Within DFT (PBE), Ag₂O₃Te [C2/m, no. 12] (under uniaxial strain of -3% in the [100] direction) (remark: doubtful: it relaxed to a cell whose proportions differ from the given one's by over 8%) is found to have a hole mass (harmonic mean over directions) of 1.271 m_e, an energy relative to the unstrained cell of 0.635 meV/atom and a uniaxial stress, positive in tension of -0.340 GPa.

Within DFT-LDA, ordered Ta₀.₂₅Nb₀.₇₅N [Pm, no. 6] (under uniaxial strain of +1% in the [010] direction) is found to have a density of states within about 0.2 eV of the Fermi level of 0.297 states/eV per atom.

Al₄La [I4/mmm, no. 139] was studied in RPBE, where its volume equals 21.6 Å³ per atom.

CoNi₂Si₃Zr₃ [P3m1, no. 156] was studied in DFT-LDA, where its density of states within about 0.2 eV of the Fermi level equals 0.563 states/eV per atom.

Within DFT (PBE), Au₃NbS₂Te₂ [Cmm2, no. 35] is found to have a formation energy of -0.10 eV per atom.

ordered VSi₀.₅Ge₀.₅ [Pmmm, no. 47] was studied in WC (remark: doubtful: it includes the strain energy of another functional's geometry), where its formation energy equals -0.23 eV per atom.

Within DFT (PBEsol), O₄TaY [P4/nbm, no. 125] (remark: doubtful) is found to have a hole mass (harmonic mean over directions) of 3.470 m_e.

F₂HLi [R-3m, no. 166] ((0001) plane strained biaxially by -1%) was studied in DFT (PBE), where its static dielectric constant equals 9.1.